We ran optB88-vdW//r2SCAN+rVV10 on acetic acid adsorbed on native cobalt oxide, modelled as wurtzite CoO(0001) with 5.7 bridging OH/nm² (1.40 nm² cell) (remark: not checked against measurements; this method nearly closes the oxide's gap) and found that its adsorption energy for molecular (undissociated) adsorption, negative if favourable is -0.78 eV.
When (benzene)(1,3-cyclohexadiene)ruthenium adsorbed on a full inhibitor layer of bis(dimethylamino)dimethylsilane (bound by SiMe2(NMe2)2 + H* → SiC4H12N* + C2H7N; 2.1 per nm²) on a-SiO2 with a surface OH coverage of 4.1 per nm² (1.45 nm² cell) is calculated with rev-vdW-DF2//r2SCAN+rVV10 (remark: not checked against measurements; one patch of a glass that a learned potential made; the slab has a lower form), the adsorption energy for molecular (undissociated) adsorption, negative if favourable is -0.69 eV.
We ran r2SCAN+rVV10 on tetrakis(tert-butoxo)hafnium adsorbed on a full inhibitor layer of butylphosphonic acid (bound by BuPO3H2 → PC4H10O3* + ½ H2; 5.4 per nm²) on bare Cu(111) surface (1.48 nm² cell) (remark: not checked against measurements) and found that its adsorption energy for molecular (undissociated) adsorption, negative if favourable is -0.64 eV.
When isopropoxodimethylaluminium adsorbed on a full inhibitor layer of acetic acid (bound by AcOH → C2H3O2* + ½ H2; 7.4 per nm²) on bare W(110) surface (1.48 nm² cell) is calculated with optB88-vdW//r2SCAN+rVV10 (remark: not checked against measurements), the adsorption energy for molecular (undissociated) adsorption, negative if favourable is -1.50 eV.
When Mo(C6H6)2 adsorbed on a-Al2O3 with a surface OH coverage of 7.2 per nm² (1.11 nm² cell) is calculated with optB88-vdW//r2SCAN+rVV10 (remark: not checked against measurements; a structure isn't fully relaxed; one patch of a glass that a learned potential made; the slab has a lower form), the adsorption energy for molecular (undissociated) adsorption, negative if favourable is -1.04 eV.
When bis(cyclopentadienyl)ruthenium adsorbed on a full inhibitor layer of butanethiol (bound by BuSH → C4H9S* + ½ H2; 5.6 per nm²) on bare TiN(100) (1.78 nm² cell) is calculated with r2SCAN+rVV10 (remark: not checked against measurements; the reference layer relaxed to a lower form), the adsorption energy for molecular (undissociated) adsorption, negative if favourable is -0.46 eV.
We ran ωB97M-V//r2SCAN+rVV10 on bis(acetylacetonato)dioxomolybdenum adsorbed on a full inhibitor layer of acetic acid (bound by AcOH + NH2* → C2H3O2* + NH3; 4.3 per nm²) on NH2/NH-terminated amorphous Si3N4 (4.3 NH2/nm², 4.3 NH/nm²) (1.16 nm² cell) (remark: not checked against measurements; one patch of a glass that a learned potential made; the slab has a lower form) and found that its adsorption energy for molecular (undissociated) adsorption, negative if favourable is -1.11 eV.
When tetrakis(dimethylamido)hafnium adsorbed on a full inhibitor layer of iodoethane (bound by EtI → C2H5* + I*; 1.7 per nm²), less one molecule per cell, on a-HfO2 with a surface OH coverage of 6.7 per nm² (1.19 nm² cell) is calculated with r2SCAN+rVV10 (remark: not checked against measurements; includes a rearrangement of the surface; one patch of a glass that a learned potential made), the adsorption energy for molecular (undissociated) adsorption, negative if favourable is -1.57 eV.
When dicarbonyl(cyclopentadienyl)cobalt adsorbed on a full inhibitor layer of aniline (bound by aniline → C6H6N* + ½ H2; 1.9 per nm²) on bare Ru(0001) surface (1.57 nm² cell) is calculated with r2SCAN+rVV10 (remark: not checked against measurements), the adsorption energy for molecular (undissociated) adsorption, negative if favourable is -3.33 eV.
We ran rev-vdW-DF2//r2SCAN+rVV10 on HfCl4 adsorbed on a full inhibitor layer of acetylacetone (enol) (bound by Hacac → C5H7O2* + H*; 2.6 per nm²), less one molecule per cell, on bare TiSi2(001) in the C54 phase (1.57 nm² cell) (remark: not checked against measurements; the slab has a lower form) and found that its adsorption energy for molecular (undissociated) adsorption, negative if favourable is -2.80 eV.
We ran rev-vdW-DF2//r2SCAN+rVV10 on trimethylindium adsorbed on a full inhibitor layer of (dimethylamino)trimethylsilane (bound by SiMe3(NMe2) → SiC5H14N* + ½ H2; 2.0 per nm²), less one molecule per cell, on bare Mo(110) surface (1.54 nm² cell) (remark: not checked against measurements) and found that its adsorption energy for molecular (undissociated) adsorption, negative if favourable is -0.58 eV.